Calculated properties

rev-vdW-DF2 predicts that HCN adsorbed on Al/Cu-terminated θ-CuAl2(101) has a nearest surface Al distance from adsorbate C of 2.02 Å, a nearest surface Cu distance from adsorbate C of 2.06 Å, a nearest surface Al distance from adsorbate N of 1.93 Å, a C–H bond length in the adsorbate of 1.10 Å and a C–N bond length in the adsorbate of 1.46 Å.
HSE06 gives interstitial H near the interface of HfO2 on In-terminated InAs(001) (2.1 Å into the InAs from interface 1, the upper cation-terminated (001) face of InAs against HfO2, bonded to 1 As at charge +1, bonded to 1 In at charge -1) (remark: one site in one model) a net spin moment, q = -1 of 0.00 μ_B, a shortest interatomic distance from the H atom to a bonded neighbour, In, charge state -1 of 1.825 Å and a net atomic charge on the H atom from IAO population analysis, charge state -1 of -0.20 e.
transition-state theory with Eckart tunneling on r²SCAN-D4//ωB97X-D3(BJ) predicts that the gas-phase reaction Hf(CH3O)(MeCp)2(CH3) + cyclo[CH2SiH2CH2SiH2] → Hf(CH2SiH2CH2SiH2(cyclo[CHCHCHCHC(CH3)]))(CH3O)(MeCp)(CH3) (second reactant: a molecular model of a carbosilane ring of two Si; surface modeled: a low-k organosilicate) (remark: not checked against measurements; another of the model's groups binds in the highest saddle, which may lie too low) has a log₁₀ of the second-order rate constant (cm³ molecule⁻¹ s⁻¹) in the infinite-pressure limit at 100 °C of -43.6, a log₁₀ of the second-order rate constant (cm³ molecule⁻¹ s⁻¹) in the infinite-pressure limit at 200 °C of -37.7, a log₁₀ of the second-order rate constant (cm³ molecule⁻¹ s⁻¹) in the infinite-pressure limit at 300 °C of -33.9 and a log₁₀ of the second-order rate constant (cm³ molecule⁻¹ s⁻¹) in the infinite-pressure limit at 400 °C of -31.2.
RPBE on rescaled r²SCAN geometries gives an unsupported 0.62-nm-thick nanosheet with (110) faces, made of cobalt monosilicide (CoSi) (space group P2_13, cubic) (12 atomic layers, Si-terminated on both faces and cut 0.58 Å above the next Co/Si layer, with an ordered F adlayer of 3.7 atoms/nm² on the top face) (remark: this method missed its lab check on elements' work functions) a WF (avg. of top and bottom faces) of 5.01 eV.